| Crystal | Case | Theory | Remark | Onset of the O K-edge absorption (where the cross-section reaches 0.25 Mb) [eV] | Centroid of the O K-edge absorption (over 528 to 548 eV) [eV] | Peak energy of the O K-edge absorption (1st of 2 peaks) [eV] | Peak energy of the O K-edge absorption (2nd of 2 peaks) [eV] |
|---|---|---|---|---|---|---|---|
| amorphous InGaZnO$_{4}$ generated with a cooling rate of 3 K/ps | O atom (neighbours Ga at 1.90 Å (which has 4 O), Ga at 1.92 Å (4 O), Zn at 1.98 Å (4 O), In at 2.39 Å (6 O)), non-defective cell, melt-quench realization 8, spectrum broadened by 1 eV, photon energies calibrated using the experimental ZnO peak | LAK with a full core hole on r²SCAN geometries | such values missed their lab check; a learned potential made the glass | 533.10 | 538.50 | 534.9 | 538.2 |